Simulation summary

Calculations on a germanium substitutional on molybdenum (Ge_Mo) in 2H-MoS₂ with r2SCAN+rVV10 with HSE06 band edges yield a transition level above valence band (0/-1) of 0.36 eV, a transition level below conduction band (0/-1) of 1.11 eV, a transition level above valence band (-1/-2) of 0.86 eV and a transition level below conduction band (-1/-2) of 0.61 eV.
Calculations on a Co atom (bonded to N and 3 C) of gaseous tricarbonyl(nitrosyl)cobalt (Co(CO)3(NO)) (molecule in isolation) with PBEsol ΔSCF on r2SCAN+rVV10 geometries (remark: less sure for a transition metal in a compound) yield a core-level Co 2p3/2 binding-energy shift (relative to Co bonded to 7 C in gaseous CoCp(CO)2) of 1.26 eV.
Calculations on tetrakis(dimethylamido)hafnium adsorbed on a full inhibitor layer of acetylacetone (enol) (bound by Hacac + OH* → C5H7O2* + H2O; 3.1 per nm²) on amorphous Ta2O5 with 4.7 OH per nm² (1.27 nm² cell, gas at 10 Pa) with transition-state theory on rev-vdW-DF2//r2SCAN+rVV10 (remark: not checked against measurements; one patch of a glass that a learned potential made; the slab has a lower form; with estimated vibrations) yield a log10 of the equilibrium fractional coverage by the intact molecule, ignoring reactions (250 °C) of -9.0.
With ωB97M-V//ωB97X-D3(BJ), we obtain for MoF(NH₂)⁺ → NH₂⁺ + MoF (gas phase) (remark: not checked against measurements) a dissociation energy at 0 K of 6.89 eV.
Calculations on hydroxylated anatase TiO₂(001) (4.7 terminal OH nm⁻²) after exchange of 3.1 OH nm⁻² for Cl (cell area 1.28 nm²) with RPBE//r2SCAN+rVV10 yield a shift of the vacuum level from the unmodified surface (against the potential deep in the slab) of 0.68 eV.
Calculations on one Na atom on free-standing monolayer 1T-PtS2 with two S vacancies, one in each face and as close as they can be with r2SCAN+rVV10 (remark: not checked against measurements; the empty opening is metastable) yield a barrier to pass through the sheet from where it lands of 2.54 eV.
With r2SCAN+rVV10, we obtain for a surface Si atom (bonded to Si and 3 Ge; 1.3 Å below the surface's top heavy atom) of dimerized (100) surface of Si₀.₅Ge₀.₅ with (2×1) periodicity and one hydrogen atom adsorbed on each dimer atom (remark: one random arrangement of the alloy) a bond length Si-Si of 2.35 Å, a shortest bond length Si-Ge of 2.38 Å and a longest bond length Si-Ge of 2.41 Å.
Calculations on the reaction C2H4(g) → C2H4* (addition to dangling bonds; one C atom bonds to each site) at the two atoms of one dimer (bare Si and bare Si) on otherwise Cl-covered Si(001)-2×1 (2.36 nm² cell) with HSE06-D3(BJ)//r2SCAN+rVV10 with a ωB97M-V cluster correction (remark: r2SCAN+rVV10 missed its lab check on barriers) yield an activation barrier (from the adsorbed state) of 0.15 eV, a transition-state energy (relative to the separated reactants) of -0.83 eV and a reverse barrier of 1.82 eV.
Calculations on a 2-atom Ir cluster on bare α-MoO3(010) (lowest heaped or upright form) with r2SCAN+rVV10 (remark: an atom lies within the surface) yield a shortest Ir-Ir distance within the cluster of 2.31 Å, a shortest distance to a surface O atom of 1.85 Å, a net Bader charge on the cluster of 1.38 e, a net Hirshfeld spin moment on the cluster of 0.0 μB and an adhesion energy against the free cluster frozen in this shape (positive if bound) of 3.40 eV.
With r2SCAN on PBEsol geometries, we obtain for randomly located iridium vacancy defects (V_Ir) in IrAl (Pm-3m) (24% of Ir sites, equivalent to 11.8 per 100 total lattice sites) a density of states at the Fermi level of 0.22 states/(eV atom).
With r2SCAN, we obtain for the Mo(110)/TiN(001)/Mo(110) stack (bcc Mo, 6 atomic planes of rocksalt TiN) (films in order from the bottom, supercell of 7/5/7 surface cells, strained ≤ 2.6% to match, close-packed rows of each film at 9° then 9° to those of the film below) (remark: an idealized interface) a net Bader charge per area of the lower Mo of 1.0 e/nm², a net Bader charge per area of the TiN of -2.0 e/nm² and a net Bader charge per area of the upper Mo of 1.0 e/nm².
With PBE0-D3(BJ)//ωB97X-D3(BJ), we obtain for the gas-phase dissociative ionization e⁻ + InH2(NEtMe) → InH(NEtMe) + H⁺ + 2 e⁻ (remark: not checked against measurements) a thermochemical threshold energy at 0 K of 16.54 eV.
Calculations on CaAu₅ (F-43m) (structure optimized with r2SCAN) with PBEsol yield a product ρλ of resistivity and mean free path (constant mean free path) of 19.9 ×10⁻¹⁶ Ω m².
With RPBE, we obtain for O solutes at the asymmetric Σ75 52.2° (3 -4 0)/(2 -11 10) interface in fcc Cu (lowest-energy configuration from the search, coverage 8.34 nm⁻²) (remark: not checked against measurements; a lower structure may exist) a segregation energy from its most stable site in bulk Cu (negative if bound) (mean per solute atom) of -1.09 eV.
Calculations on Li₂AgIn (F-43m) (structure optimized with r2SCAN) with r2SCAN+SOC + Boltzmann transport with a constant mean free path (remark: the same calculation in r2SCAN missed its lab check) yield an apparent carrier density from the size of the mean Hall coefficient at 295 K of 9.27 ×10²² cm⁻³ and a Hall mobility at 295 K per nm of mean free path of 0.684 cm²/(V s).
With LAK, we obtain for Pt2B (P63/mmc) (r2SCAN structure) (remark: the lattice has imaginary phonons at 295 K in one or more functionals) a mean Fermi velocity of 6.40 ×10⁵ m/s.
With r2SCAN, we obtain for an O atom (bonded to 2 Ga and 1 Zn; 3.26 Å from the defect) at interstitial H (charge +1; as a hydroxyl; nearest metals Zn at 2.5 Å, In at 2.6 Å, Ga at 2.6 Å, Zn at 2.6 Å and Zn at 2.8 Å) in InGaZnO₄ (amorphous, low density, 4.75 g/cm³) (remark: such values missed their lab check; a learned potential made the glass; includes a lasting rearrangement of the glass) a quadrupole coupling C_Q of ¹⁷O of 5.23 MHz and a field-gradient asymmetry η of 0.71.
Calculations on the reaction Mo(MeCp)(CO)2(NO) → Mo(MeCp)(CO)2(NO)* (between the inhibitors; Mo(MeCp)(CO)2(NO) = dicarbonyl(methylcyclopentadienyl)(nitrosyl)molybdenum) at a full inhibitor layer of acetylacetone (enol) (bound by Hacac → C5H7O2* + ½ H2; 3.4 per nm²), less one molecule per cell, on bare (100) face of TiN (supercell area of 1.78 nm²) with optB88-vdW//r2SCAN+rVV10 (remark: not checked against measurements) yield a reaction energy (from the separated reactants to the adsorbed products) of -1.51 eV.
With r2SCAN+rVV10, we obtain for the reaction HfCl4 → HfCl3* + Cl* on wurtzite CoO(0001) with 5.7 bridging OH per nm² (a model of cobalt's native oxide) (1.40 nm² cell) a Hf-O distance at the transition state (a bond that the reaction forms) of 2.01 Å, a Cl-Co distance at the transition state (a bond that the reaction forms) of 2.25 Å, a Hf-Cl distance at the transition state (a bond that the reaction breaks) of 3.39 Å, a lower bound on the transition state's imaginary frequency of 52 cm-1 and a zero-point correction to the transition-state energy (relative to the separated reactants) of 0.02 eV.
With rev-vdW-DF2, we obtain for the band of the torsion of OH bonded to Hf (mixed with the bend of OH bonded to Hf; 2 modes per cell) at the reacting site after the step Mo(CO)6 → Mo(CO)5* + CO on hydroxylated m-HfO₂(-111) surface (OH coverage: 2.3 nm⁻² terminal, 2.3 nm⁻² bridging) (simulation cell of 1.3 nm²) (remark: such values missed their lab check in r2SCAN+rVV10; the product may have lower forms; less sure, as it couples to atoms that were held) a harmonic wavenumber (intensity-weighted mean) of 564 cm-1.
With CCSD(T)//ωB97X-D3(BJ), we obtain for the gas-phase dissociative ionization e⁻ + BH3(thf) → BH3⁺ + THF + 2 e⁻ (thf: tetrahydrofuran) (remark: not checked against measurements) a thermochemical threshold energy at 0 K of 12.85 eV.
With RPBE//rev-vdW-DF2, we obtain for CHOH* on Si-terminated Mo₃Si(110) (remark: the same calculation in rev-vdW-DF2 missed its lab check) a formation energy (against CH4(g), H2O(g) and H2(g)) of 2.23 eV.
Calculations on Cu on Al's site in alpha-Al2O3 (R-3c) (charge -1, spin 1/2, about C1 symmetry, nucleus: O with 3 Al at 1.83 to 1.94 Å and 1 Cu at 1.92 Å, 1.92 Å from the atom with the most spin, mean of 2 alike) with HSE06 yield a net p spin on the atom (in its PAW sphere) of 0.057 electrons.
Calculations on the reaction [C2H3O2]* + Hf(MeCp)2Me(OMe) → Me* + [C2H3O2]Hf(MeCp)2(OMe) (Hf(MeCp)2Me(OMe) = methoxo(methyl)bis(methylcyclopentadienyl)hafnium) at a full inhibitor layer of acetic acid (bound by AcOH + NH2* → C2H3O2* + NH3; 4.3 per nm²) on amorphous Si3N4 with 4.3 NH2 and 4.3 NH per nm² (1.16 nm² cell) with r2SCAN+rVV10 (remark: an unconfirmed saddle; one patch of a glass that a learned potential made; the slab has a lower form) yield a reacting Hf-O distance at the transition state of 2.82 Å, a reacting C-Si distance at the transition state of 1.92 Å, a reacting Hf-C distance at the transition state of 2.74 Å and a reacting O-Si distance at the transition state of 2.42 Å.
Calculations on the aqueous reaction H3PO4 + Si(OH)3(NHSi(OH)3) → Si(OH)3(NH2) + Si(OH)3(OP(O)(OH)2) (undissociated species, c = 1 mol/L, pure H2O as implicit solvent only) with PBE0-D3(BJ)/SMD//B3LYP-D4 (remark: checked against only a few measurements) yield a Gibbs energy of reaction at 25 °C of -30.3 kJ/mol.
Calculations on 2,2,6,6-tetramethyl-3,5-heptanedione (enol) adsorbed on methylated a-SiO₂ slab modeling SiOCH, bearing 2.8 Si-CH₃ groups and 1.4 OH groups per nm² (supercell area of 1.45 nm²) with transition-state theory on ωB97M-V//r2SCAN+rVV10 (remark: not checked against measurements; one patch of a glass that a learned potential made; the slab may have a lower form) yield a Arrhenius activation energy of molecular desorption (250 °C) of 1.04 eV, a log10 of the rate constant of molecular desorption in s⁻¹ (150 °C) of 6.5, a log10 of the rate constant of molecular desorption in s⁻¹ (250 °C) of 8.8, a log10 of the rate constant of molecular desorption in s⁻¹ (350 °C) of 10.4 and a log10 of the rate constant of molecular desorption in s⁻¹ (450 °C) of 11.6.
With ωB97X-D3(BJ), we obtain for gaseous RuCl(CO)3 a dipole moment of 3.33 D.
Calculations on As on N's site next to interstitial H in wurtzite GaN (P63mc) (charge -1, atom: N with 4 Ga at 1.91 to 1.99 Å, 2.4 Å from the defect) with r2SCAN ΔSCF (remark: such values missed their lab check) yield a core-level N 1s binding-energy shift (relative to the perfect crystal) of -0.95 eV, an initial-state part of the N 1s shift (relative to the perfect crystal) of -0.90 eV and a final-state (screening) part of the N 1s shift (relative to the perfect crystal) of -0.05 eV.
Calculations on HfCl4 adsorbed on a full inhibitor layer of trichloro(propyl)silane (bound by Si(nPr)Cl3 → SiC3H7* + 3 Cl*; 1.3 per nm²) on bare W(110) (1.48 nm² cell, gas at 10 Pa) with transition-state theory on r2SCAN+rVV10 (remark: not checked against measurements; with estimated vibrations) yield a log10 of the equilibrium fractional coverage by the intact molecule, ignoring reactions (250 °C) of -4.7.
Calculations on the electron-attachment-induced cleavage of vapor-phase MoOCl(NH₂) into neutral MoO(NH₂) and the atomic chlorine anion with r2SCAN-D4//ωB97X-D3(BJ) (remark: not checked against measurements; a ground state's spin is unsure) yield a thermochemical threshold energy at 0 K of 0.88 eV.
Calculations on the third transition state in the aqueous cleavage of the Si-O bond of SiF3-OB(OH)2 (a cluster model of borosilicate glass) by H3PO4 (3 further explicit waters, etchant at 1 mol/L, associative path; at this point: H transfer) with ωB97M-V/SMD//B3LYP-D4 yield a Si-O Wiberg bond order (bond to the leaving group) of 0.44, an intrinsic atomic orbital charge on the central Si of 1.97 e and an intrinsic atomic orbital charge on the leaving O of -0.76 e.
Calculations on a Zn atom (bonded to 4 O; 2.39 Å from the defect) at interstitial H (charge -1; as a hydroxyl; nearest metals Zn at 2.4 Å, Zn at 2.6 Å, Zn at 2.7 Å, Zn at 2.7 Å and Zn at 2.9 Å) in amorphous ternary oxide containing indium and zinc in a mole ratio of 1 to 1 with LAK on r2SCAN geometries (remark: such values missed their lab check; a learned potential made the glass; it may ionize in a larger cell; metals trap two of the electrons, and in HSE06 such forms are almost never as stable as charge +1; includes a lasting rearrangement of the glass) yield a quadrupole coupling C_Q of ⁶⁷Zn of 18.0 MHz.